## SnSi₂CGe₂ (I4̄m2, tetragonal), (1 0 0) facet, 5.5 Å film
WC results
remark: doubtful
mean density of states in a window of roughly ±0.2 eV centred on EF: 0.482 states/eV per atom

## Mg₃AlBS₆ (Pmn2₁, orthorhombic)
PET-MAD-S 1.6 (machine-learned potential) results
shear sound speed (polycrystalline): 3.333 km/s
elastic-constant Debye temperature TD: 411.0 K

## rock-salt ScN (Fm-3m), (110) surface, 16.0 Å film
PBE results
CBM depth below vacuum: 3.2 eV

## Bi₂Sb₄Se₂Te₇ (P1, triclinic), V_Sb[0] center (site 3 of 4), 30-atom cell
PBE+D3(BJ) results
remark: doubtful
net spin magnetization integrated over the cell: 0.249 Bohr magnetons
maximum local spin moment: 0.038 Bohr magnetons

## WMo₃S₈ (P6̄m2, hexagonal), V_W[0] center, 48-atom cell, from the pure elements
PET-OMAD-S+D3(BJ) (machine-learned potential) results
energy of formation: 6.2 eV

## Si₂CGe (Pmc2₁, orthorhombic), P_Ge center, 12.5% P
r2SCAN results
lattice parameter a: 3.459 Å
unit-cell parameter b: 6.064 Å
c: 5.682 Å
mean distance between the dopant and its 4 nearest neighbours: 2.309 Å
per-atom volume change ΔV/V0: -0.665 %

## Hf2TaWC3 (R3m), Zr substituting for Ta, 1 in 4
r2SCAN results
mean density of states in a window of roughly ±0.4 eV centred on EF: 0.412 states/eV per atom

## BaPbSSe (R3m), (11-20) surface, 6.8 Å film
HSE06@PBE results
ionisation energy: 4.5 eV

## TaMo₂ReS₄Te₄ (Pm, monoclinic)
SevenNet-0 (machine-learned potential) results
remark: doubtful: it includes the strain energy of another functional's geometry
E_form: -0.5 eV per atom

## β-LiPb (Pm-3m)
PBEsol results
remark: doubtful: it includes the strain energy of another functional's geometry
E_form: -0.3 eV per atom
expt.: formation enthalpy = -61.2 kJ/mol (β-brass type, 298 K)

## Au, (110) film, about 9 Å thick, with Cu for the outermost Au
PBE results
mean density of states in a window of roughly ±0.2 eV centred on EF: 0.323 states/eV per atom

## Ba₂GeSe₂S₂ (P2₁/m, monoclinic)
GLLB-SC results
theoretical bandgap: 3.2 eV